AlCl* on Rh(100), slab area 1.16 × 10⁻¹⁴ cm² per cell
functional: r2SCAN+rVV10//rev-vdW-DF2
remark: not checked against measurements; the surface itself rearranges
integral adsorption energy per adsorbate at 12.9 nm⁻² (negative if bound): -3.68 eV

an adlayer of cod on Al/Cu-terminated θ-CuAl2(101), 1.88 nm² cell, cod: 1,5-cyclooctadiene
functional: RPBE//rev-vdW-DF2
remark: not checked against measurements; lies above a mixture of thinner and denser layers in rev-vdW-DF2
integral adsorption energy per adsorbate at 1.1 nm⁻² (negative if bound): 0.51 eV
integral adsorption energy per adsorbate at 2.7 nm⁻² (negative if bound): 0.77 eV

adlayer of cod on Al/Cu-terminated η2-CuAl(001) (axes b < c < a), 1.23 nm² cell, cod: 1,5-cyclooctadiene
functional: optB88-vdW//rev-vdW-DF2
remark: not checked against measurements; the surface itself rearranges
integral adsorption energy per adsorbate at 3.2 nm⁻² (negative if bound): -1.22 eV

an adlayer of NO on Al-terminated D023-ZrAl3(110), 1.47 nm² cell
functional: optB88-vdW//rev-vdW-DF2
remark: not checked against measurements; the surface itself rearranges; at best metastable in rev-vdW-DF2
integral adsorption energy per adsorbate at 4.1 nm⁻² (negative if bound): -3.15 eV
integral adsorption energy per adsorbate at 5.4 nm⁻² (negative if bound): -3.05 eV
integral adsorption energy per adsorbate at 7.5 nm⁻² (negative if bound): -2.83 eV